First-principles data

RPBE-D3(0) on r²SCAN+rVV10 geometries predicts that one N2 molecule on free-standing monolayer h-BN with a four-atom hole (one N and its three neighbours) whose 6 rim atoms are replaced by O (remark: r2SCAN+rVV10 missed its lab check on the few such cases measured) has a physisorption energy (negative if bound) of -0.132 eV.
HSE06-D3(BJ) on r²SCAN+rVV10 geometries predicts that one H2 molecule on free-standing graphene with a six-atom hole (one ring) whose 6 rim atoms are replaced by N (remark: r2SCAN+rVV10 missed its lab check on the few such cases measured; the molecule can also react with the sheet) has a physisorption energy (negative if bound) of -0.102 eV.
HSE06-D3//r²SCAN+rVV10 gives BH3 adsorbed on Si(111), with one H on each top Si atom (coverage 0.87 per nm², intact) (remark: not checked against measurements) a binding energy relative to ½ B2H6 (negative = more stable than ½ B2H6) of 0.20 eV.
BEEF-vdW on rescaled rev-vdW-DF2 geometries predicts that atomic Cl on the Al/Ni-terminated NiAl(110) surface (1.4 Cl atoms/nm², most stable site) (remark: the same calculation in rev-vdW-DF2 missed its lab check on pure metals) has an adsorption energy (Cl taken from gaseous HCl minus ½ H2, negative if exothermic) of -0.93 eV.
HSE06-D3(BJ) on r²SCAN+rVV10 geometries predicts that one Xe atom on free-standing graphene with a ten-atom hole (two fused rings) whose 8 rim atoms each carry one H (remark: r2SCAN+rVV10 missed its lab check on the few such cases measured) has a physisorption energy (negative if bound) of -0.219 eV.
rev-vdW-DF2//r²SCAN+rVV10 predicts that AlCl3 adsorbed on hydroxylated tetragonal SrTiO3(001), SrO-terminated, with 3.3 OH bridging two Sr and 3.3 lattice OH per nm² (associative (non-dissociative) adsorption at 0.83 nm⁻²) (remark: not checked against measurements; the real surface's reconstruction is left out; the surface is metastable, as it has a lower form) has a binding energy relative to ½ Al2Cl6 (negative = more stable than ½ Al2Cl6) of -3.17 eV.
BEEF-vdW on rescaled rev-vdW-DF2 geometries predicts that O* on Ru(10-10) (1.4 × 10¹⁴ O atoms/cm², lowest-energy position) (remark: the same calculation in rev-vdW-DF2 missed its lab check on pure metals) has an O adsorption energy E_ads referenced to gas-phase H2O minus H2 (negative values are exothermic) of -0.27 eV.
ωB97M-V//r²SCAN+rVV10 predicts that AlCl3 adsorbate on the clean (110) face of rutile-structured GeO2 (associative (non-dissociative) adsorption at 0.93 nm⁻²) (remark: not checked against measurements; depends on the slab's thickness) has a binding energy relative to ½ Al2Cl6 (negative = more stable than ½ Al2Cl6) of -2.11 eV.
rev-vdW-DF2//r²SCAN+rVV10 predicts that the reaction GaH(g) → GaH* (adsorption of a growth species) on adsorbate-free GaN(11-20) (1.14 nm² supercell) (remark: not checked against measurements) has an adsorption energy (negative if bound) of -2.48 eV.
RPBE on rescaled rev-vdW-DF2 geometries gives O adsorbed on Si-terminated IrSi(011) (axes b < a < c, 1.3 O atoms/nm², most stable site) (remark: the same calculation in rev-vdW-DF2 missed its lab check on pure metals) an O adsorption energy E_ads referenced to gas-phase H2O minus H2 (negative values are exothermic) of 0.37 eV.
rev-vdW-DF2//r²SCAN+rVV10 predicts that the reaction GaCl(g) → GaCl* (adsorption of a growth species) on hydrogen-terminated AlN(0001) surface (H adatoms at 0.75 per surface atom, 1.00 nm² cell) (remark: not checked against measurements; includes a rearrangement of the surface; other bonds change too) has an E_ads (negative for exothermic adsorption) of -2.38 eV.
HSE06-D3(BJ)//r²SCAN+rVV10 predicts that the reaction GaCH3(g) → GaCH3* (adsorption of a growth species) on pristine mixed-dimer-terminated InP(001)-2×4 (2.77 nm² surface cell) (remark: not checked against measurements; a bond of the slab itself opens) has an E_ads (negative for exothermic adsorption) of -1.92 eV.
RPBE on rescaled rev-vdW-DF2 geometries predicts that atomic O on the Si-terminated C54-TiSi2(111) surface (axes a < b < c, 1.5 O atoms/nm², most stable site) (remark: the same calculation in rev-vdW-DF2 missed its lab check on pure metals; the clean surface is partly reconstructed) has an O adsorption energy E_ads referenced to gas-phase H2O minus H2 (negative values are exothermic) of -0.82 eV.
RPBE-D3//r²SCAN+rVV10 predicts that AlCl3 on Ge(100)-(2×1) with each dimer atom capped by a single Cl (associative (non-dissociative) adsorption at 0.78 nm⁻²) (remark: not checked against measurements) has a binding energy relative to ½ Al2Cl6 (negative = more stable than ½ Al2Cl6) of 0.19 eV.
HSE06-D3//r²SCAN+rVV10 gives AlMe2Cl adsorbed on bare β-Ga2O3(010) (associative (non-dissociative) adsorption at 0.73 nm⁻²) (remark: not checked against measurements; the surface is metastable, as it has a lower form; at best metastable, as a reacted form is lower in r2SCAN+rVV10) an adsorption energy with respect to 1/2 (AlMe2Cl)2(g) of -2.47 eV.
ωB97M-V//r²SCAN+rVV10 predicts that AlMe2Cl adsorbed on amorphous SiO2 with 4.1 Si-CH3 per nm² (associative (non-dissociative) adsorption at 0.69 nm⁻²) (remark: not checked against measurements; one small patch, and a learned potential made the glass) has an adsorption energy with respect to 1/2 (AlMe2Cl)2(g) of -0.35 eV.
BEEF-vdW on rescaled rev-vdW-DF2 geometries gives Si* on Rh(111) (1.8 × 10¹⁴ Si atoms/cm², lowest-energy position) (remark: the same calculation in rev-vdW-DF2 missed its lab check on pure metals) an adsorption energy (Si taken from solid Si, negative if exothermic) of -1.09 eV.
r²SCAN+rVV10 gives AlMe2Cl adsorbed on bare anatase TiO2(101) (associative (non-dissociative) adsorption at 0.86 nm⁻²) (remark: not checked against measurements) an adsorption energy with respect to 1/2 (AlMe2Cl)2(g) of -1.41 eV.
HSE06-D3//r²SCAN+rVV10 predicts that AlCl3 precursor or reactant on an unpassivated α-Al2O3(1-102) surface (associative (non-dissociative) adsorption at 0.82 nm⁻²) (remark: not checked against measurements) has a binding energy relative to ½ Al2Cl6 (negative = more stable than ½ Al2Cl6) of -3.21 eV.
RPBE-D3(0) on r²SCAN+rVV10 geometries predicts that one He atom on free-standing monolayer h-BN with a ten-atom hole (two fused rings) whose 8 rim atoms each carry one H (the relaxed defect's two sides differ, and one is called the upper) (remark: r2SCAN+rVV10 missed its lab check on the few such cases measured) has an adsorption energy (in its physisorption well on the upper side, negative if bound) of -0.042 eV.
HSE06-D3//r²SCAN+rVV10 predicts that AlCl3 on hydroxylated rutile SnO2(110) (4.7 terminal OH, 4.7 bridging OH per nm²) (associative (non-dissociative) adsorption at 0.78 nm⁻²) (remark: not checked against measurements; depends on the slab's thickness; a bond of the surface opens) has a binding energy relative to ½ Al2Cl6 (negative = more stable than ½ Al2Cl6) of -1.73 eV.
BEEF-vdW on rescaled rev-vdW-DF2 geometries predicts that atomic S on the Al(111) surface (2.0 S atoms/nm², most stable site) (remark: the same calculation in rev-vdW-DF2 missed its lab check on pure metals) has a S adsorption energy E_ads referenced to gas-phase H2S minus H2 (negative values are exothermic) of -1.78 eV.
HSE06-D3//r²SCAN+rVV10 predicts that AlCl3 adsorbed on the amorphous HfO2 surface carrying 6.7 OH per square nanometre (associative (non-dissociative) adsorption at 0.84 nm⁻²) (remark: not checked against measurements; one small patch, and a learned potential made the glass; a bond of the surface opens) has a binding energy relative to ½ Al2Cl6 (negative = more stable than ½ Al2Cl6) of -2.42 eV.
HSE06-D3//r²SCAN+rVV10 gives AlMe2Cl adsorbed on Si0.5Ge0.5(100)-(2×1), with one H on each dimer atom (associative (non-dissociative) adsorption at 0.82 nm⁻²) (remark: not checked against measurements; one random arrangement of the alloy) an adsorption energy with respect to 1/2 (AlMe2Cl)2(g) of -0.09 eV.